DFT results

formula & symmetry & theory & result & experiment \\
\hline
HfO₂ (hafnium oxide) & Pca2₁, no. 29 & DFT (r2SCAN) & theoretical band gap 4.89 eV & HfO2 (amorphous): band gap = 5.7 eV (electron energy loss spectroscopy) \\
SnSi₇Ge₈ & Cm, no. 8 & DFT-PBE & electron effective mass 0.12 m_e & - \\
MoNiCu & P3m1, no. 156 & DFT-PBE & formation energy 0.20 eV/atom & - \\
Ba2CoB6O12 & R-3 & DFT-PBEsol & magnetic moment 0.14 μB/atom & - \\